First-principles data

[PET-OMAD-S+D3(BJ) (machine-learned potential)] triclinic YAsS4 (P-1, triclinic): modulus of rigidity (Hill average) = 15.23 GPa, polycrystalline Young's modulus (Hill) = 38.61 GPa, VRH Poisson's ratio = 0.268
[SevenNet-0 (machine-learned potential)] Cu2GeSe3 (Cmc21): modulus of rigidity (Hill average) = 15.34 GPa, polycrystalline Young's modulus (Hill) = 42.30 GPa, VRH Poisson's ratio = 0.379, isotropic aggregate V_P = 3.804 km s⁻¹, polycrystalline shear wave velocity = 1.682 km s⁻¹, θ_D^el = 200.8 K [observed: Cu2GeSe3 (Imm2): transverse speed of sound 2.41 km/s (298 K, ultrasonic), Debye temperature 168 K; Cu2GeSe3 (high-temperature cubic, F-43m): longitudinal speed of sound 4.02 km/s (polycrystal, ultrasonic)]
[SevenNet-l3i5 (machine-learned potential)] Sn2Ge2Si3C (Pm): modulus of rigidity (Hill average) = 24.44 GPa, polycrystalline Young's modulus (Hill) = 65.40 GPa, highest Gamma-point phonon wavenumber of the calculated cell = 732.4 cm⁻¹, Ge4Si3C–Sn4Si3C mixing energy (R3m endmembers as reference) = 32.40 meV/atom, VRH Poisson's ratio = 0.338, isotropic aggregate V_P = 4.699 km s⁻¹
[PET-OMat-S (machine-learned potential)] orthorhombic Fe5AgPt3Ni (Pmm2, orthorhombic): modulus of rigidity (Hill average) = 99.19 GPa, polycrystalline Young's modulus (Hill) = 233.1 GPa, highest Gamma-point phonon wavenumber of the calculated cell = 255.1 cm⁻¹, VRH Poisson's ratio = 0.175, isotropic aggregate V_P = 4.398 km s⁻¹, polycrystalline shear wave velocity = 2.760 km s⁻¹
[PET-MAD-S 1.6 (machine-learned potential)] Hf7ZrSi2C4 (Cm): modulus of rigidity (Hill average) = 113.3 GPa, polycrystalline Young's modulus (Hill) = 276.7 GPa, highest Gamma-point phonon wavenumber of the calculated cell = 606.5 cm⁻¹, Zr4SiC2–Hf4SiC2 mixing energy (Cmcm endmembers as reference) = 6.841 meV/atom, VRH Poisson's ratio = 0.221, isotropic aggregate V_P = 5.327 km s⁻¹
[EAM (force field)] rhombohedral TaW2Mo2 (R-3m, rhombohedral): modulus of rigidity (Hill average) = 123.4 GPa, polycrystalline Young's modulus (Hill) = 320.3 GPa, elastic stiffness c11 = 430.9 GPa, elastic stiffness c12 = 183.8 GPa, elastic stiffness c13 = 180.4 GPa, elastic stiffness c33 = 427.1 GPa
[PET-OMat-S (machine-learned potential)] tetragonal Co3Ni4Al7 (P4mm, tetragonal): modulus of rigidity (Hill average) = 76.89 GPa, polycrystalline Young's modulus (Hill) = 199.5 GPa, elastic stiffness c11 = 219.7 GPa, elastic stiffness c12 = 129.7 GPa, elastic stiffness c13 = 143.5 GPa, elastic stiffness c33 = 201.7 GPa
[SevenNet-l3i5 (machine-learned potential)] monoclinic Ge2Sb3O10 (C2/m, monoclinic): modulus of rigidity (Hill average) = 53.44 GPa, polycrystalline Young's modulus (Hill) = 138.6 GPa, highest Gamma-point phonon wavenumber of the calculated cell = 652.7 cm⁻¹, VRH Poisson's ratio = 0.296, isotropic aggregate V_P = 5.564 km s⁻¹, polycrystalline shear wave velocity = 2.993 km s⁻¹
[PET-OMat-S+D3(BJ) (machine-learned potential)] orthorhombic SrAg2SnS4 (I222, orthorhombic): modulus of rigidity (Hill average) = 15.58 GPa, polycrystalline Young's modulus (Hill) = 41.86 GPa, VRH Poisson's ratio = 0.344, isotropic aggregate V_P = 3.648 km s⁻¹, polycrystalline shear wave velocity = 1.780 km s⁻¹, θ_D^el = 208.6 K
[HISS] rhombohedral Rb3K2CuP2 (R-3m, rhombohedral): modulus of rigidity (Hill average) = 9.54 GPa, polycrystalline Young's modulus (Hill) = 24.78 GPa, elastic stiffness c11 = 38.35 GPa, elastic stiffness c12 = 15.01 GPa, elastic stiffness c13 = 5.94 GPa, elastic stiffness c33 = 54.22 GPa
[SevenNet-l3i5 (machine-learned potential)] Sc3Ag2RhGe3 (Amm2): modulus of rigidity (Hill average) = 37.47 GPa, polycrystalline Young's modulus (Hill) = 100.9 GPa, highest Gamma-point phonon wavenumber of the calculated cell = 228.1 cm⁻¹, VRH Poisson's ratio = 0.347, isotropic aggregate V_P = 4.832 km s⁻¹, polycrystalline shear wave velocity = 2.339 km s⁻¹
[r²SCAN] tetragonal Zr3RuFe2 (P4/mmm, tetragonal) (remark: doubtful): modulus of rigidity (Hill average) = 39.98 GPa, polycrystalline Young's modulus (Hill) = 108.2 GPa, elastic stiffness c11 = 241.5 GPa, elastic stiffness c12 = 74.76 GPa, elastic stiffness c13 = 65.90 GPa, elastic stiffness c33 = 211.1 GPa
[PET-OMat-S (machine-learned potential)] triclinic Sr4Ca4Mg3Ag (P1, triclinic): modulus of rigidity (Hill average) = 6.53 GPa, polycrystalline Young's modulus (Hill) = 17.52 GPa, highest Gamma-point phonon wavenumber of the calculated cell = 199.0 cm⁻¹, VRH Poisson's ratio = 0.342, isotropic aggregate V_P = 3.345 km s⁻¹, polycrystalline shear wave velocity = 1.641 km s⁻¹
[PET-MAD-S 1.6 (machine-learned potential)] Zr6C5 (C2/m): modulus of rigidity (Hill average) = 126.9 GPa, polycrystalline Young's modulus (Hill) = 303.2 GPa, VRH Poisson's ratio = 0.195, isotropic aggregate V_P = 7.255 km s⁻¹, polycrystalline shear wave velocity = 4.467 km s⁻¹, θ_D^el = 602.9 K
[SevenNet-l3i5 (machine-learned potential)] Mn2Pt10AsP (I4/mmm): modulus of rigidity (Hill average) = 36.42 GPa, polycrystalline Young's modulus (Hill) = 102.3 GPa, highest Gamma-point phonon wavenumber of the calculated cell = 227.9 cm⁻¹, MnPt5P–MnPt5As mixing energy (P4/mmm endmembers as reference) = 12.05 meV/atom, VRH Poisson's ratio = 0.404, isotropic aggregate V_P = 3.723 km s⁻¹
[MACE-MPA-0 (machine-learned potential)] tetragonal Sc5CoNi4 (P4/mmm, tetragonal): modulus of rigidity (Hill average) = 47.41 GPa, polycrystalline Young's modulus (Hill) = 124.6 GPa, elastic stiffness c11 = 189.6 GPa, elastic stiffness c12 = 71.02 GPa, elastic stiffness c13 = 73.20 GPa, elastic stiffness c33 = 188.6 GPa
[r²SCAN] hexagonal perovskite barium nickelate: modulus of rigidity (Hill average) = 29.24 GPa, polycrystalline Young's modulus (Hill) = 79.85 GPa, elastic stiffness c11 = 171.9 GPa, elastic stiffness c12 = 65.73 GPa, elastic stiffness c13 = 37.21 GPa, elastic stiffness c33 = 275.0 GPa
[PET-OMat-S (machine-learned potential)] monoclinic K4NiPdTe4 (C2/m, monoclinic): modulus of rigidity (Hill average) = 9.71 GPa, polycrystalline Young's modulus (Hill) = 25.53 GPa, highest Gamma-point phonon wavenumber of the calculated cell = 230.8 cm⁻¹, K2PdTe2–K2NiTe2 mixing energy (Immm endmembers as reference) = -1.698 meV/atom, VRH Poisson's ratio = 0.315, isotropic aggregate V_P = 2.915 km s⁻¹
[PET-OMAD-S (machine-learned potential)] cubic SrCaPtAu (F-43m, cubic): modulus of rigidity (Hill average) = 21.82 GPa, polycrystalline Young's modulus (Hill) = 58.15 GPa, elastic stiffness c11 = 86.20 GPa, elastic stiffness c12 = 43.77 GPa, elastic stiffness c44 = 22.23 GPa, VRH Poisson's ratio = 0.333
[SevenNet-0 (machine-learned potential)] monoclinic ZrTi2PdSi4 (Pm, monoclinic): modulus of rigidity (Hill average) = 43.49 GPa, polycrystalline Young's modulus (Hill) = 117.1 GPa, VRH Poisson's ratio = 0.346
[SevenNet-l3i5 (machine-learned potential)] Ti2Ni2GaBi (I-42d): modulus of rigidity (Hill average) = 27.24 GPa, polycrystalline Young's modulus (Hill) = 75.45 GPa, elastic stiffness c11 = 163.8 GPa, elastic stiffness c12 = 77.04 GPa, elastic stiffness c13 = 82.62 GPa, elastic stiffness c33 = 172.0 GPa
[PET-MAD-S 1.6 (machine-learned potential)] monoclinic RbTlIn2I3Cl (Pm, monoclinic): modulus of rigidity (Hill average) = 3.90 GPa, polycrystalline Young's modulus (Hill) = 10.36 GPa, highest Gamma-point phonon wavenumber of the calculated cell = 130.7 cm⁻¹, VRH Poisson's ratio = 0.330, isotropic aggregate V_P = 1.832 km s⁻¹, polycrystalline shear wave velocity = 0.924 km s⁻¹
[PET-OMat-S (machine-learned potential)] tetragonal BSiGeP (P-4, tetragonal): modulus of rigidity (Hill average) = 82.29 GPa, polycrystalline Young's modulus (Hill) = 196.5 GPa, elastic stiffness c11 = 192.0 GPa, elastic stiffness c12 = 67.63 GPa, elastic stiffness c13 = 64.03 GPa, elastic stiffness c33 = 188.5 GPa
[PET-OMat-S (machine-learned potential)] orthorhombic MnPdCoNi5 (Amm2, orthorhombic): modulus of rigidity (Hill average) = 72.19 GPa, polycrystalline Young's modulus (Hill) = 191.3 GPa, highest Gamma-point phonon wavenumber of the calculated cell = 279.6 cm⁻¹, MnPdNi6–MnPdCo6 mixing energy (P-6m2 endmembers as reference) = -2.511 meV/atom, VRH Poisson's ratio = 0.325, isotropic aggregate V_P = 5.523 km s⁻¹